| crystal | system | functional | remark | ΔBE(In 3d) relative to the In mean in the defect-free film [eV] |
|---|---|---|---|---|
| reduced-density amorphous InGaZnO4 (ρ = 5.24 g cm⁻³) | In atom (with a share of the trapped electrons; neighbours O at 2.09, 2.10, 2.30 and 2.31 Å; nearest metal In at 2.74 Å; 2.71 Å from the defect) at interstitial H (charge -1; as a hydroxyl; nearest metals Zn at 2.5 Å, In at 2.7 Å, In at 2.7 Å, Zn at 3.1 Å and In at 3.3 Å) | r2SCAN ΔSCF | not checked against measurements; a learned potential made the glass; it may ionize in a larger cell; metals trap two of the electrons, and in HSE06 such forms are almost never as stable as charge +1; includes a lasting rearrangement of the glass; without the cell's charged background, about 0.2 eV higher per unit of positive charge | -0.91 |